Task: estimate the harmonic transition-state theory on RPBE//rev-vdW-DF2 result for adsorbed Al(C2H5)I splitting into adsorbed AlI and C2H5 on θ-CuAl2(101) (Al/Cu-terminated).
Answer: log10 of the forward rate constant in s⁻¹ at 200 °C 2.9, log10 of the forward rate constant in s⁻¹ at 300 °C 4.5, log10 of the forward rate constant in s⁻¹ at 400 °C 5.6 and lg(k_rev/s⁻¹) at 300 °C, site-normalised, unit coverages 4.5

Task: estimate the harmonic transition-state theory on optB88-vdW//rev-vdW-DF2 result for Co(CO)3(NO)* → Co(CO)2(NO)* + CO* on Co/Si-terminated CoSi2(110) (remark: the same calculation in rev-vdW-DF2 missed its lab check on barriers; a bond is so stretched that an adsorbate may be little more than its pieces; a ligand is bound by another atom than usual; the barrier may be far too high, as the path may not begin at the reactant's lowest pose; it probably has a faster way to split; the saddle is mainly another motion than the bond's breaking).
Answer: log10 of the forward rate constant in s⁻¹ at 200 °C 7.3, log10 of the forward rate constant in s⁻¹ at 300 °C 8.3 and log10 of the forward rate constant in s⁻¹ at 400 °C 9.0

Q: What does harmonic transition-state theory on r²SCAN+rVV10//rev-vdW-DF2 give for the reaction cyclo[CH2CH2CH2CH2CH]* → cyclo[CH2CH2CH2CHCH]* + H* on Mo/N-terminated β-Mo2N(001) (remark: the same calculation in rev-vdW-DF2 missed its lab check on barriers)?
A: The log10 of the forward rate constant in s⁻¹ at 200 °C is 8.7, the log10 of the forward rate constant in s⁻¹ at 300 °C is 9.4, the log10 of the forward rate constant in s⁻¹ at 400 °C is 9.9 and the lg(k_rev/s⁻¹) at 300 °C, site-normalised, unit coverages is 5.1.

Task: estimate the harmonic transition-state theory on RPBE//rev-vdW-DF2 result for the reaction Ir(C2H4)2(Cp)* → Ir(C2H4)(Cp)* + C2H4* on Ir(211) precovered with 7.7 NH per nm² (1.82 nm² cell) (remark: an adsorbate's ring lies on the surface, and has nearly left its metal; the barrier may be too high, as the path starts above the reactants' lowest state; DFT didn't follow the whole path; may be too fast, as any rise to the separated fragments isn't counted; the reactant is unbound in this method, so this means little).
Answer: log10 of the forward rate constant in s⁻¹ at 200 °C 12.6, log10 of the forward rate constant in s⁻¹ at 300 °C 12.7 and log10 of the forward rate constant in s⁻¹ at 400 °C 12.8

Task: estimate the harmonic transition-state theory on rev-vdW-DF2 result for the reaction Hf(MeCp)* + H* → Hf* + MeCpH* on Si-terminated HfSi(210) (axes b < c < a) (MeCpH: 1-methylcyclopentadiene) (remark: this method missed its lab check on barriers; only an estimate, as no saddle converged).
Answer: log10 of the forward rate coefficient in s⁻¹ per surface site at 200 °C, for unit coverages of the reactants -17.3, log10 of the forward rate coefficient in s⁻¹ per surface site at 300 °C, for unit coverages of the reactants -11.9, log10 of the forward rate coefficient in s⁻¹ per surface site at 400 °C, for unit coverages of the reactants -8.1 and lg(k_rev/s⁻¹) at 300 °C, site-normalised, unit coverages 8.2

Q: What does harmonic transition-state theory on optB88-vdW//rev-vdW-DF2 give for CH3CH2I* → CH3CHI* + H* on Rh(111) with 2.5 Me-amd per nm² (1.57 nm² cell, Me-amd: N,N'-dimethylacetamidinate) (remark: the same calculation in rev-vdW-DF2 missed its lab check on clean surfaces' barriers; the barrier may be too high, as the path starts above the reactants' lowest state)?
A: The log10 of the forward rate constant in s⁻¹ at 200 °C is -0.4, the log10 of the forward rate constant in s⁻¹ at 300 °C is 1.7, the log10 of the forward rate constant in s⁻¹ at 400 °C is 3.2 and the lg(k_rev/s⁻¹) at 300 °C, site-normalised, unit coverages is 7.9.

Q: What does harmonic transition-state theory on r²SCAN+rVV10//rev-vdW-DF2 give for AlF* + H* → HF* + Al* on Ni2Al3(10-11) (Al termination) (remark: the same calculation in rev-vdW-DF2 missed its lab check on barriers; a lower path, on which other bonds change too, may exist)?
A: The log10 of the forward rate coefficient in s⁻¹ per surface site at 200 °C, for unit coverages of the reactants is -16.9, the log10 of the forward rate coefficient in s⁻¹ per surface site at 300 °C, for unit coverages of the reactants is -11.7, the log10 of the forward rate coefficient in s⁻¹ per surface site at 400 °C, for unit coverages of the reactants is -8.1 and the lg(k_rev/s⁻¹) at 300 °C, site-normalised, unit coverages is 5.9.

Task: estimate the harmonic transition-state theory on r²SCAN+rVV10//rev-vdW-DF2 result for the reaction O2* → 2 O* on Ru(10-15) precovered with 2.4 Me-amd per nm² (1.69 nm² cell, Me-amd: N,N'-dimethylacetamidinate) (remark: the same calculation in rev-vdW-DF2 missed its lab check on clean surfaces' barriers; an adsorbed state may be short-lived; it may split as it lands).
Answer: log10 of the forward rate constant in s⁻¹ at 200 °C 12.8, log10 of the forward rate constant in s⁻¹ at 300 °C 12.8 and log10 of the forward rate constant in s⁻¹ at 400 °C 12.9

Task: estimate the harmonic transition-state theory on optB88-vdW//rev-vdW-DF2 result for the elementary step *AlH(N(CH3)3) → *Al(N(CH3)3) + *H on the Al/Ru termination of RuAl(110) (remark: the same calculation in rev-vdW-DF2 missed its lab check on barriers).
Answer: log10 of the forward rate constant in s⁻¹ at 200 °C 12.7, log10 of the forward rate constant in s⁻¹ at 300 °C 12.8, log10 of the forward rate constant in s⁻¹ at 400 °C 12.9 and lg(k_rev/s⁻¹) at 300 °C, site-normalised, unit coverages 13.1

Q: What does harmonic transition-state theory on rev-vdW-DF2 give for the reaction CH3CH2I* → C2H5* + I* on Mo(110) precovered with 3.6 PF3 per nm² (1.12 nm² cell) (remark: this method missed its lab check on clean surfaces' barriers; further bonds break past the saddle)?
A: The log10 of the forward rate constant in s⁻¹ at 200 °C is 12.1, the log10 of the forward rate constant in s⁻¹ at 300 °C is 12.2, the log10 of the forward rate constant in s⁻¹ at 400 °C is 12.3 and the lg(k_rev/s⁻¹) at 300 °C, site-normalised, unit coverages is -5.2.

Task: estimate the harmonic transition-state theory on optB88-vdW//rev-vdW-DF2 result for Hf(NH2)I3* → HfI3* + NH2* on Hf/N-terminated HfN(100) (remark: the same calculation in rev-vdW-DF2 missed its lab check on barriers).
Answer: log10 of the forward rate constant in s⁻¹ at 200 °C -1.8, log10 of the forward rate constant in s⁻¹ at 300 °C 0.8, log10 of the forward rate constant in s⁻¹ at 400 °C 2.6 and lg(k_rev/s⁻¹) at 300 °C, site-normalised, unit coverages 11.7

Task: estimate the harmonic transition-state theory on r²SCAN+rVV10//rev-vdW-DF2 result for the elementary step H2* → 2 H* on the Al/Rh-terminated (110) surface of RhAl bearing 4.9 preadsorbed I per nm² (surface cell area 1.01 nm²) (remark: the same calculation in rev-vdW-DF2 missed its lab check on clean surfaces' barriers).
Answer: log10 of the forward rate constant in s⁻¹ at 200 °C 13.0, log10 of the forward rate constant in s⁻¹ at 300 °C 13.1, log10 of the forward rate constant in s⁻¹ at 400 °C 13.1, lg(k_rev/s⁻¹) at 300 °C, site-normalised, unit coverages 7.3 and log10 of the reactive sticking coefficient at 300 °C, neglecting site blocking by the layer -0.2